First-principles data

Task: estimate the DFT-r2SCAN result for an O atom (bonded to 1 In and 2 Ga at 1.97 to 2.11 Å) in non-crystalline In-Ga oxide of metal composition In:Ga = 1:2 (quenched sample no. 3, free of defects) (remark: such values missed their lab check; a learned potential made the glass).
Answer: quadrupole coupling C_Q of ¹⁷O 3.77 MHz and field-gradient asymmetry η 0.48

Task: estimate the DFT-r2SCAN result for an O atom (bonded to 4 Zn; 2.78 Å from the defect) at an O vacancy holding one H (charge -1; as H on metal; the missing O was bonded to 1 In, 1 Ga and 2 Zn; nearest metals Ga at 1.9 Å, Zn at 2.1 Å, In at 2.4 Å, Zn at 2.6 Å and In at 3.3 Å) in amorphous In-Ga-Zn-O (In:Ga:Zn = 1:1:4) (remark: such values missed their lab check; a learned potential made the glass; it may ionize in a larger cell; metals trap two of the electrons, and in HSE06 such forms are almost never as stable as charge +1).
Answer: quadrupole coupling C_Q of ¹⁷O 2.89 MHz and field-gradient asymmetry η 0.30

Task: estimate the DFT-r2SCAN result for an O atom (bonded to 1 Ga and 3 Zn at 1.83 to 2.31 Å) in non-crystalline Ga-Zn oxide of metal composition Ga:Zn = 1:1 (quenched sample no. 3, free of defects) (remark: such values missed their lab check; a learned potential made the glass).
Answer: quadrupole coupling C_Q of ¹⁷O -3.69 MHz and field-gradient asymmetry η 0.87

Task: estimate the LAK on r2SCAN geometries result for an O atom (bonded to 4 Zn; to 1 In and 3 Zn without the defect; 3.96 Å from the defect) at interstitial H (charge -1; as a hydroxyl; nearest metals Zn at 2.4 Å, Zn at 2.4 Å, Zn at 2.4 Å, Zn at 2.4 Å and In at 2.5 Å) in non-crystalline In-Zn oxide of metal composition In:Zn = 1:2 (remark: such values missed their lab check; a learned potential made the glass; it may ionize in a larger cell; metals trap two of the electrons, and in HSE06 such forms are almost never as stable as charge +1).
Answer: quadrupole coupling C_Q of ¹⁷O 2.61 MHz

Q: What does LAK on r2SCAN geometries give for an O atom (bonded to 3 In and 1 Zn; 3.35 Å from the defect) at an O vacancy (charge 0; the missing O was bonded to 1 In, 1 Ga and 2 Zn; nearest metals Ga at 1.7 Å, Zn at 2.0 Å, In at 2.4 Å, Zn at 2.5 Å and Ga at 3.2 Å) in amorphous In-Ga-Zn-O (In:Ga:Zn = 3:2:1) (remark: such values missed their lab check; a learned potential made the glass)?
A: The quadrupole coupling C_Q of ¹⁷O is -2.17 MHz.

Q: What does DFT-r2SCAN give for an O atom (bonded to 2 Ga and 1 Zn; 4.00 Å from the defect) at an O vacancy (charge +2; the missing O was bonded to 2 In and 2 Zn; nearest metals Zn at 2.1 Å, In at 2.3 Å, In at 2.3 Å, Zn at 2.4 Å and Zn at 3.5 Å) in amorphous In-Ga-Zn oxide (In:Ga:Zn = 2:1:3) (remark: such values missed their lab check; a learned potential made the glass)?
A: The quadrupole coupling C_Q of ¹⁷O is 4.94 MHz and the field-gradient asymmetry η is 0.67.

Task: estimate the DFT-r2SCAN result for an O atom (bonded to 2 Ga and 1 Zn at 1.84 to 1.94 Å) in amorphous In-Ga-Zn-O (In:Ga:Zn = 1:3:2) (quenched sample no. 8, free of defects) (remark: such values missed their lab check; a learned potential made the glass).
Answer: quadrupole coupling C_Q of ¹⁷O 5.99 MHz and field-gradient asymmetry η 0.40

Task: estimate the DFT-r2SCAN result for an O atom (bonded to 3 Ga; 3.36 Å from the defect) at interstitial H (charge +1; as a hydroxyl; nearest metals Ga at 2.5 Å, Ga at 2.5 Å, Ga at 2.8 Å, Ga at 2.9 Å and Ga at 3.2 Å) in amorphous Ga2O3 (remark: such values missed their lab check; a learned potential made the glass; includes a lasting rearrangement of the glass).
Answer: quadrupole coupling C_Q of ¹⁷O 6.54 MHz and field-gradient asymmetry η 0.27

Q: What does HSE06 on r2SCAN geometries give for an O atom (bonded to 2 In and 1 Ga; 3.46 Å from the defect) at an O vacancy with one H 2.4 Å away (charge -1; as H on metal; the missing O was bonded to 2 In, 1 Ga and 1 Zn; the metals nearest to the vacant site are In at 1.5 Å, In at 1.8 Å, Zn at 2.6 Å, Ga at 2.9 Å and Zn at 3.7 Å) in amorphous In-Ga-Zn-O (In:Ga:Zn = 5:1:3) (remark: such values missed their lab check; a learned potential made the glass; it may ionize in a larger cell; metals trap two of the electrons, and in HSE06 such forms are almost never as stable as charge +1)?
A: The quadrupole coupling C_Q of ¹⁷O is 5.76 MHz.

Q: What does HSE06 on r2SCAN geometries give for an O atom (bonded to 1 In and 2 Ga at 1.86 to 2.17 Å) in non-crystalline In-Ga oxide of metal composition In:Ga = 2:1 (quenched sample no. 8, free of defects) (remark: such values missed their lab check; a learned potential made the glass; the sign means little, as η is near 1)?
A: The quadrupole coupling C_Q of ¹⁷O is -5.04 MHz.

Task: estimate the DFT-r2SCAN result for an O atom (bonded to 3 In; 2.88 Å from the defect) at interstitial H (charge +1; as a hydroxyl; nearest metals Zn at 2.4 Å, In at 2.7 Å, In at 2.8 Å, In at 3.0 Å and In at 3.5 Å) in non-crystalline In-Zn oxide of metal composition In:Zn = 5:1 (remark: such values missed their lab check; a learned potential made the glass; the sign means little, as η is near 1).
Answer: quadrupole coupling C_Q of ¹⁷O 5.24 MHz and field-gradient asymmetry η 0.98

Q: What does HSE06 on r2SCAN geometries give for an O atom (bonded to 3 In at 2.06 to 2.10 Å) in amorphous In-Ga-Zn-O (In:Ga:Zn = 2:1:2) (quenched sample no. 7, free of defects) (remark: such values missed their lab check; a learned potential made the glass)?
A: The quadrupole coupling C_Q of ¹⁷O is 5.05 MHz.

Task: estimate the DFT-r2SCAN result for an O atom (bonded to 4 In; 3.15 Å from the defect) at an O vacancy with one H 2.9 Å away (charge -1; as H on metal; the missing O was bonded to 3 In and 1 Zn; the metals nearest to the vacant site are In at 1.9 Å, In at 2.1 Å, Zn at 2.2 Å, In at 2.2 Å and In at 3.6 Å) in amorphous In-Ga-Zn-O (In:Ga:Zn = 4:1:1) (remark: such values missed their lab check; a learned potential made the glass; it may ionize in a larger cell; metals trap two of the electrons, and in HSE06 such forms are almost never as stable as charge +1; the sign means little, as η is near 1).
Answer: quadrupole coupling C_Q of ¹⁷O -1.34 MHz and field-gradient asymmetry η 0.92

Q: What does DFT-r2SCAN give for an O atom (bonded to 2 In and 2 Zn; 2.92 Å from the defect) at an O vacancy (charge +2; the missing O was bonded to 4 In; nearest metals In at 2.4 Å, In at 2.4 Å, In at 2.7 Å, In at 2.9 Å and Zn at 3.6 Å) in non-crystalline In-Zn oxide of metal composition In:Zn = 2:1 (remark: such values missed their lab check; a learned potential made the glass)?
A: The quadrupole coupling C_Q of ¹⁷O is 4.10 MHz and the field-gradient asymmetry η is 0.28.

Q: What does DFT-r2SCAN give for an O atom (bonded to 2 In, 1 Ga and 1 Zn; 3.50 Å from the defect) at interstitial H (charge +1; as a hydroxyl; nearest metals Ga at 2.4 Å, In at 2.6 Å, Ga at 2.6 Å, In at 2.9 Å and In at 2.9 Å) in amorphous In-Ga-Zn-O (In:Ga:Zn = 3:1:1) (remark: such values missed their lab check; a learned potential made the glass)?
A: The quadrupole coupling C_Q of ¹⁷O is 3.18 MHz and the field-gradient asymmetry η is 0.68.

Task: estimate the LAK on r2SCAN geometries result for an O atom (bonded to 2 Ga and 1 Zn; 3.43 Å from the defect) at an O vacancy with one H 2.3 Å away (charge -1; as H on metal; the missing O was bonded to 2 In and 2 Zn; the metals nearest to the vacant site are Zn at 1.6 Å, In at 1.8 Å, Zn at 1.9 Å, In at 2.3 Å and Ga at 3.4 Å) in amorphous InGaZnO4 (cooled at 270 K/ps) (remark: such values missed their lab check; a learned potential made the glass; it may ionize in a larger cell; metals trap two of the electrons, and in HSE06 such forms are almost never as stable as charge +1).
Answer: quadrupole coupling C_Q of ¹⁷O 5.43 MHz